Simulation summary

With PBE0-D3(BJ)//ωB97X-D3(BJ), we obtain for gaseous CoEt(CO)4 (name: tetracarbonyl(ethyl)cobalt) (remark: not checked against measurements; the double hybrid and the other functionals disagree) a vertical ionization energy of 8.27 eV, an IP_ad of 7.50 eV and an adiabatic electron affinity including structural rearrangement of the anion of 1.37 eV.
With r2SCAN-D4//ωB97X-D3(BJ), we obtain for gaseous Ti(CF3)4 (name: tetrakis(trifluoromethyl)titanium) (remark: not checked against measurements) a vertical ionization energy of 10.68 eV, an electron affinity (vertical) of 2.76 eV, an EA (adiabatic) of 3.50 eV and a vertical photodetachment energy of the anion of 3.91 eV.
Calculations on gaseous Nb(O)H(OiPr)2 (name: hydridodiisopropoxooxoniobium) with ωB97M-V//ωB97X-D3(BJ) (remark: not checked against measurements) yield a vertical ionization energy of 10.35 eV, an IE_ad (rearranged cation structure) of 7.01 eV, an EA (adiabatic) of 0.58 eV and a vertical photodetachment energy of the anion of 1.39 eV.
Calculations on gaseous Zr(SiMe3)(OMe)3 (name: trimethoxo(trimethylsilyl)zirconium) with ωB97M-V//ωB97X-D3(BJ) (remark: not checked against measurements) yield a vertical ionization energy of 7.54 eV and an IP_ad of 6.87 eV.
With r2SCAN-D4//ωB97X-D3(BJ), we obtain for gaseous Y(OH)(OEt)2 (name: diethoxo(hydroxo)yttrium) (remark: not checked against measurements) a vertical ionization energy of 8.39 eV, an IP_ad of 8.24 eV, an electron affinity (vertical) of 0.34 eV, an EA (adiabatic) of 0.53 eV and a vertical photodetachment energy of the anion of 0.67 eV.
Calculations on gaseous In(MeCp)Me (name: methyl(methylcyclopentadienyl)indium) with CCSD(T)//ωB97X-D3(BJ) (remark: not checked against measurements) yield a vertical ionization energy of 6.43 eV, an IP_ad of 5.75 eV, an electron affinity (vertical) of 1.09 eV, an adiabatic electron affinity including structural rearrangement of the anion of 1.80 eV and an anion vertical detachment energy (after anion rearrangement) of 2.48 eV.
Calculations on gaseous WMe6 (name: hexamethyltungsten) with CCSD(T)//ωB97X-D3(BJ) (remark: not checked against measurements) yield a vertical ionization energy of 8.74 eV, an IE_ad (rearranged cation structure) of 6.15 eV, an EA (adiabatic) of 1.65 eV and a vertical photodetachment energy of the anion of 1.77 eV.
Calculations on gaseous AsH(OiPr)2 (name: diisopropoxyarsine) with PBE0-D3(BJ)//ωB97X-D3(BJ) (remark: not checked against measurements) yield a vertical ionization energy of 9.29 eV, an IP_ad of 8.40 eV, an EA (adiabatic) of 0.16 eV and a vertical photodetachment energy of the anion of 2.14 eV.
With PBE0-D3(BJ)//ωB97X-D3(BJ), we obtain for gaseous SbCl3(NHMe2) (name: trichloro(dimethylamine)antimony) (remark: not checked against measurements) a vertical ionization energy of 9.05 eV, an adiabatic ionization potential (cation consists of loosely bound fragments) of 8.00 eV, an electron affinity (vertical) of 0.15 eV, an EA (adiabatic) of 1.62 eV and a vertical photodetachment energy of the anion of 3.33 eV.
With ωB97M-V//ωB97X-D3(BJ), we obtain for gaseous TiEt4 (name: tetraethyltitanium) (remark: not checked against measurements) a vertical ionization energy of 8.69 eV, an IE_ad (rearranged cation structure) of 7.48 eV, an electron affinity (vertical) of 0.24 eV, an EA (adiabatic) of 0.78 eV and a vertical photodetachment energy of the anion of 1.09 eV.
With r2SCAN-D4//ωB97X-D3(BJ), we obtain for gaseous WCl5(NMe3) (name: pentachloro(trimethylamine)tungsten) (remark: not checked against measurements) a vertical ionization energy of 7.72 eV, an IP_ad of 7.64 eV, an electron affinity (vertical) of 2.65 eV, an EA (adiabatic) of 2.95 eV and a vertical photodetachment energy of the anion of 3.07 eV.
With r2SCAN-D4//ωB97X-D3(BJ), we obtain for gaseous NiOCl (name: chlorooxonickel) (remark: not checked against measurements; this method's vertical and adiabatic electronic energies are in an impossible order, so at least one is poor) a vertical ionization energy of 11.03 eV.